Simulation summary

1. ordered WSe₁.₅Te₀.₅ (P3m1), at 2 GPa: mBJ hole mass (harmonic mean over directions) 0.899 m_e
2. Cr2HF (P-4m2): PBE (remark: not the ground state) net moment 1.39 μB/atom
3. La₃Fe₅ZrO₁₄ (P321): r²SCAN net moment 0.22 μB/atom
4. IrAgCu₂ (P2/m): PBE energy of formation 0.23 eV/atom